CHGNet 0.3.0 (machine-learned potential) gives the (110) surface of TaMn2Ge [Fm-3m] (10.4 Å film) a surface formation energy of 1.1 J m⁻².